Computed values

α-CO, at 1 GPa by HSE06+D3 → calculated band gap 7.72 eV